Si(100)-(2×1), with one Cl on each dimer atom, surface Si atom (bonded to 3 Si, and to I of the adsorbate; 1.9 Å below the adsorbate-free surface's top heavy atom) beside reacted TiI4 (split into ClI3Ti (with Cl from the slab, with no bond to the surface) and I (on Si)), coverage 0.85 per nm²
functional: HSE06 ΔSCF on r²SCAN+rVV10 geometries
remark: its lab check passed, but had no case like this; other products may be lower
BE(Si 2p3/2) relative to E_vac of the surface prior to adsorption (single-line experimental calibration): 105.70 eV
ΔBE(Si 2p3/2) vs. the substrate peak: 0.63 eV